First-principles data

- 3C-SiC (F-43m), W on Si's site, charge +2, no free-carrier scattering: HSE06 (partly with r2SCAN force constants) + T-matrix and Boltzmann transport (remark: the same calculation in r2SCAN missed its lab check on dopants that give free carriers; the defect's scattering is probably a little low; from a small supercell, whose images affect the defect strongly) κL at room temperature with 1 × 10¹⁷ defects/cm³ 533 W/mK, κL at room temperature with 1 × 10¹⁸ defects/cm³ 488 W/mK, kL (300 K, defect conc. 1e19 cm⁻³) 362 W/mK, κL at room temperature with 1 × 10²⁰ defects/cm³ 159 W/mK